Simulation summary

Calculations on Cr3Si-type Nb$_3$Rh with r²SCAN yield an rms vibrational amplitude of niobium along a single axis at T = 298 K of 0.064 Å and an rms vibrational amplitude of rhodium along a single axis at T = 298 K of 0.067 Å.
With HSE06 + SOC, we obtain for n-type conduction in vacancy-ordered layered perovskite caesium bismuth bromide a Seebeck coefficient at 600 K and a carrier concentration of 1e+18 cm⁻³ of -556 μV/K, a Seebeck coefficient at 600 K and a carrier concentration of 1e+19 cm⁻³ of -359 μV/K, a Seebeck coefficient at 600 K and a carrier concentration of 1e+20 cm⁻³ of -178 μV/K and a Seebeck coefficient at 600 K and a carrier concentration of 1e+21 cm⁻³ of -39 μV/K.
With r2SCAN+rVV10, we obtain for rock-salt strontium monoselenide [Fm$\bar{3}$m, No. 225] (at a temperature of 600 K) a lattice thermal conductivity κ$_L$ of 7.4 W/m-K, a monoisotopic lattice thermal conductivity of 7.5 W/m-K, a polycrystalline lattice thermal conductivity (100 nm grain size) of 5.6 W/m-K, a phonon thermal diffusivity D$_{ph}$ of 5.5 mm²/s, a volumetric heat capacity at constant volume of 1.35 MJ/(m³ K) and a heat-capacity-weighted relative anharmonic linewidth (% of phonon frequency) of 1.9.
Calculations on n-type conduction in guanidinium tribromocadmate [C2/c, No. 15] with r2SCAN + SOC yield a Seebeck coefficient at 600 K and a carrier concentration of 1e+18 cm⁻³ of -490 μV/K, a Seebeck coefficient at 600 K and a carrier concentration of 1e+19 cm⁻³ of -295 μV/K and a Seebeck coefficient at 600 K and a carrier concentration of 1e+20 cm⁻³ of -123 μV/K.